With ωB97X-D3(BJ), we obtain for the product complex for the gas-phase silylation reaction InF$_{3}$ + SiH$_{4}$ → In(SiH$_{3}$)F$_{2}$ + HF (in the singlet electronic state) a d(H–F) for the bond formed by the reaction of 1.00 Å and a hydrogen-fluorine bond order from Mayer analysis for the bond that the reaction forms of 0.74.
Calculations on the exit-channel complex of the protolysis RuF5(g) + N2H4(g) → Ru(NH2NH)F4(g) + HF(g) (quartet) with ωB97X-D3(BJ) (remark: spin-contaminated) yield a d(H–F) for the bond formed by the reaction of 0.96 Å and a hydrogen-fluorine bond order from Mayer analysis for the bond that the reaction forms of 0.87.